Computed values

Task: estimate the ωB97M-V//ωB97X-D3(BJ) result for gaseous AlMe(OMe)2 (name: dimethoxo(methyl)aluminium) (remark: not checked against measurements; the ion is at best metastable).
Answer: adiabatic electron affinity -0.17 eV and anion vertical detachment energy 0.78 eV

Q: What does ωB97M-V//ωB97X-D3(BJ) give for gaseous Si(iPr)Cl (name: chloro(isopropyl)silicon) (remark: not checked against measurements)?
A: The adiabatic electron affinity is 0.84 eV.

Q: What does ωB97M-V//ωB97X-D3(BJ) give for gaseous BMeCl2 (name: dichloro(methyl)borane) (remark: not checked against measurements; the ion is at best metastable)?
A: The adiabatic electron affinity is -0.05 eV and the anion vertical detachment energy is 1.04 eV.

Q: What does CCSD(T)//ωB97X-D3(BJ) give for gaseous HfCl(NH2)3 (name: triamidochlorohafnium) (remark: not checked against measurements; the ion is at best metastable; a dipole-bound anion wouldn't show in this basis)?
A: The adiabatic electron affinity is -0.23 eV.

Task: estimate the CCSD(T)//ωB97X-D3(BJ) result for gaseous COCl2 (name: carbonyl chloride) (remark: not checked against measurements).
Answer: adiabatic electron affinity 1.17 eV and anion vertical detachment energy 3.32 eV

Task: estimate the ωB97M-V//ωB97X-D3(BJ) result for gaseous MoMe(CO)3 (name: tricarbonyl(methyl)molybdenum) (remark: not checked against measurements; unsure, as CCSD(T) disagrees).
Answer: adiabatic electron affinity 2.65 eV

Q: What does ωB97M-V//ωB97X-D3(BJ) give for gaseous Ir(PMe3) (name: (trimethylphosphine)iridium) (remark: not checked against measurements; unsure, as CCSD(T) disagrees; a ground state's spin is unsure; more diffuse functions might bind the anion more; the ion is at best metastable)?
A: The adiabatic electron affinity is -0.16 eV and the anion vertical detachment energy is -0.09 eV.

Task: estimate the ωB97M-V//ωB97X-D3(BJ) result for gaseous PCl(SMe) (name: chloro(methanethiolato)phosphorus) (remark: not checked against measurements).
Answer: adiabatic electron affinity 1.79 eV

Q: What does ωB97M-V//ωB97X-D3(BJ) give for gaseous SSCl (name: chlorosulfidosulfur) (remark: not checked against measurements; a ground state's spin is unsure)?
A: The adiabatic electron affinity is 2.27 eV.

Task: estimate the ωB97M-V//ωB97X-D3(BJ) result for gaseous NHMe (name: methylaminyl radical).
Answer: adiabatic electron affinity 0.39 eV

Task: estimate the PBE0-D3(BJ)//ωB97X-D3(BJ) result for gaseous Al(iBu)Cl2 (name: dichloro(isobutyl)aluminium) (remark: not checked against measurements).
Answer: adiabatic electron affinity 0.92 eV and anion vertical detachment energy 1.99 eV

Task: estimate the ωB97M-V//ωB97X-D3(BJ) result for gaseous SnCl(py) (name: chloro(pyridine)tin) (remark: not checked against measurements; a ground state's spin is unsure; spin-contaminated).
Answer: adiabatic electron affinity 0.85 eV

Q: What does r²SCAN-D4//ωB97X-D3(BJ) give for gaseous Cr(CO)2 (name: dicarbonylchromium) (remark: not checked against measurements; a ground state's spin is unsure)?
A: The adiabatic electron affinity is 0.78 eV and the anion vertical detachment energy is 0.85 eV.

Task: estimate the r²SCAN-D4//ωB97X-D3(BJ) result for gaseous SiF3(OPh) (name: trifluoro(phenoxy)silane) (remark: not checked against measurements; the ion is at best metastable).
Answer: adiabatic electron affinity -0.10 eV and anion vertical detachment energy 2.39 eV

Task: estimate the ωB97M-V//ωB97X-D3(BJ) result for gaseous WO(OEt)2 (name: diethoxooxotungsten) (remark: not checked against measurements).
Answer: adiabatic electron affinity 0.47 eV

Q: What does B2GP-PLYP-D3(BJ)//ωB97X-D3(BJ) give for gaseous HfI3 (name: hafnium triiodide) (remark: not checked against measurements; a ground state's spin is unsure)?
A: The adiabatic electron affinity is 1.32 eV.